{"compound": "antiferroelectric PbZrO3", "system": "strontium-for-zirconium substitution", "method": "r²SCAN, against HSE06's band edges", "defect's acceptor level, above the valence-band top [eV]": 0.84, "defect's deepest level, from the nearer band edge [eV]": 0.84, "peak of the defect's emission [eV]": 1.30, "defect's classical barrier to capture [eV]": 0.28}